First-principles data

At the PET-OMat-S (machine-learned potential) level, Nb5MoSn2 (space group P-4m2) shows a lowest optical-branch frequency at the BZ center (negative for an imaginary mode) of 91.30 cm-1.

At the PET-MAD-S 1.6 (machine-learned potential) level, SrMg2Ir4Si4 (space group I-42m) shows a lowest optical-branch frequency at the BZ center (negative for an imaginary mode) of 58.88 cm-1.

According to PET-OMat-S (machine-learned potential), Ni2Ru2Al5Si3 (space group Fmm2) has a lowest optical-branch frequency at the BZ center (negative for an imaginary mode) of 71.41 cm-1.

At the PET-OMat-S (machine-learned potential) level, V2AlN (space group P63/mmc) shows a lowest optical-branch frequency at the BZ center (negative for an imaginary mode) of 95.10 cm-1.